Calculated properties

| Formula | Symmetry | Case | Functional | Remark | Result | measured |
|---|---|---|---|---|---|---|
| Ba2CoGa | R3m | +1% uniaxial strain along [11-20], other dimensions held | PET-OMat-S (machine-learned potential) | - | lowest optical phonon at the zone centre (negative if imaginary) 42.26 cm⁻¹ | - |
| BaCl3S3Sr2Tl3 | Cm, No. 8 | under biaxial strain of +2% in the (001) plane | DFT (PBEsol) | - | lowest optical phonon at the zone centre (negative if imaginary) 41.93 cm⁻¹; mean electronic relative permittivity 4.610; long-wavelength refractive index (mean over directions) 2.147 | - |
| As5BGa2In2 | I-4m2, No. 119 | - | GFN1-xTB (tight binding) | - | lowest optical phonon at the zone centre (negative if imaginary) -31.64 cm⁻¹ | - |
| AlAs4Ga4P | R3m, No. 160 | - | MACE-MPA-0 (machine-learned potential) | - | lowest optical phonon at the zone centre (negative if imaginary) 44.76 cm⁻¹ | - |
| Mg4S3Se2Zn | R3m, No. 160 | under biaxial strain of -1% in the (0001) plane | r2SCAN meta-GGA | - | lowest optical phonon at the zone centre (negative if imaginary) 36.50 cm⁻¹; mean electronic relative permittivity 4.321; long-wavelength refractive index (mean over directions) 2.079; birefringence (extraordinary less ordinary index) -0.034 | - |
| AsGaPTl | R3m, No. 160 | - | PET-MAD-S 1.6 (machine-learned potential) | - | lowest optical phonon at the zone centre (negative if imaginary) 28.74 cm⁻¹ | - |
| C40 Si2V | P6_222, No. 180 | under biaxial strain of -1% in the (11-20) plane | DFT (PBEsol) | - | lowest optical phonon at the zone centre (negative if imaginary) 155.8 cm⁻¹ | - |
| hexagonal SZn | - | - | DFT (PBEsol) | - | lowest optical phonon at the zone centre (negative if imaginary) 69.07 cm⁻¹; mean lattice thermal conductivity at 300 K 40.91 W/(m K); lattice thermal conductivity across the c axis at 300 K 40.19 W/(m K); lattice thermal conductivity along the c axis at 300 K 42.35 W/(m K); mean lattice thermal conductivity at 300 K with a single isotope of each element 46.75 W/(m K) | SZn (cubic, F-43m): thermal conductivity = 27 W/(m K) (single crystal, undoped); SZn (phase not stated): thermal conductivity = 0.27 W/(cm K), or 27 W/(m K) (300 K, pulse method); SZn (wurtzite, P63mc): thermal conductivity = 27 W/(m K) (in the basal plane) |
| SrCa3Ge4 | Cm | +1% uniaxial strain along [100] | r2SCAN meta-GGA | - | lowest optical phonon at the zone centre (negative if imaginary) 83.42 cm⁻¹ | - |
| AuCaCd3 | I4mm, No. 107 | - | DFT (PBEsol) | - | lowest optical phonon at the zone centre (negative if imaginary) 63.01 cm⁻¹ | - |
| CoMn | Pm-3m, No. 221 | under biaxial strain of +3.6% in the (110) plane | MACE-MPA-0 (machine-learned potential) | - | lowest optical phonon at the zone centre (negative if imaginary) 187.4 cm⁻¹ | - |
| Ba2BrClF2 | P4mm, No. 99 | - | DFT (PBEsol) | - | lowest optical phonon at the zone centre (negative if imaginary) 74.38 cm⁻¹; mean lattice thermal conductivity at 300 K 1.730 W/(m K); lattice thermal conductivity across the c axis at 300 K 1.976 W/(m K); lattice thermal conductivity along the c axis at 300 K 1.237 W/(m K); mean lattice thermal conductivity at 300 K with a single isotope of each element 1.736 W/(m K) | - |
| Ga2AlPN2 | P3m1 | - | PET-OMat-S (machine-learned potential) | - | lowest optical phonon at the zone centre (negative if imaginary) 99.26 cm⁻¹ | - |
| CaPtSiN | P4/nmm | - | HSE06 hybrid DFT | - | lowest optical phonon at the zone centre (negative if imaginary) 78.73 cm⁻¹ | - |
| Pb2HfGeN4 | Cm | on the lattice of Sn2HfGeN4 | SevenNet-0 (machine-learned potential) | - | lowest optical phonon at the zone centre (negative if imaginary) 42.62 cm⁻¹ | - |
| Hf2Ni | I4/mcm, No. 140 | - | vdW-DF-cx | - | lowest optical phonon at the zone centre (negative if imaginary) 94.20 cm⁻¹ | - |
| H6Mg2Sr | P4/mmm, No. 123 | - | N12 | - | lowest optical phonon at the zone centre (negative if imaginary) 167.7 cm⁻¹; mean electronic relative permittivity 3.656; long-wavelength refractive index (mean over directions) 1.912; birefringence (extraordinary less ordinary index) -0.129 | - |
| S3SeTaTi | P3m1, No. 156 | - | rVV10 | - | lowest optical phonon at the zone centre (negative if imaginary) 28.48 cm⁻¹ | - |
| InPSn | F-43m, No. 216 | - | DFT-LDA | doubtful | lowest optical phonon at the zone centre (negative if imaginary) 41.65 cm⁻¹ | - |
| C5Si3Ti2 | P3m1, No. 156 | - | PET-MAD-S 1.6 (machine-learned potential) | - | lowest optical phonon at the zone centre (negative if imaginary) 105.8 cm⁻¹; mean lattice thermal conductivity at 300 K 110.5 W/(m K); lattice thermal conductivity across the c axis at 300 K 141.3 W/(m K); lattice thermal conductivity along the c axis at 300 K 48.91 W/(m K); mean lattice thermal conductivity at 300 K with a single isotope of each element 126.3 W/(m K) | - |
| NO2 | P-1, No. 2 | under an applied pressure of 8 GPa | HSE06+D3 | - | lowest optical phonon at the zone centre (negative if imaginary) 129.8 cm⁻¹ | - |
| Cu2CdSiSSe3 | Cm | +1.6% uniaxial strain along [100] | DFT-LDA | - | lowest optical phonon at the zone centre (negative if imaginary) 49.13 cm⁻¹ | - |
| Au7Cu | Fm-3m, No. 225 | - | r2SCAN meta-GGA | - | lowest optical phonon at the zone centre (negative if imaginary) 36.03 cm⁻¹ | - |
| Zn3PI3 | Pm | - | r2SCAN meta-GGA | - | lowest optical phonon at the zone centre (negative if imaginary) 38.59 cm⁻¹; mean electronic relative permittivity 5.381; long-wavelength refractive index (mean over directions) 2.320 | - |